Calculations on a Si vacancy defect near the (110) Si/SiO2 interface (1.0 Å into the Si from interface 1, at a site bonded to 1 O + 3 Si) with HSE (remark: one site in one model; one charge is only metastable; includes a wider rearrangement of the stack; not converged with the cell's size; this method missed its lab check) yield a vertical charge transition level above the Si VBM (charge +2 → +1) of 0.09 eV, a reorganization energy in the final charge state, q = +2 → +1 of 0.20 eV and a ΔQ (+2/+1) of 2.2 amu^½ Å.